{"formula": "Sr3PbSe3S", "sg": "Pm-3m", "xc": "r²SCAN", "electronic permittivity by r2SCAN": 7.21}
{"formula": "lanthanum nickel phosphide (La3Ni8P8)", "sg": "P4/mmm", "xc": "r²SCAN", "energy of formation [eV per atom]": -0.90}
{"formula": "BaCu2GeSe2S2", "sg": "P3121", "xc": "r²SCAN", "volume [Å³ per atom]": 23.3}
{"formula": "platinum titanium vanadium oxide (PtTi16V7O40)", "sg": "P-1", "xc": "r2SCAN+U", "bulk modulus [GPa]": 185}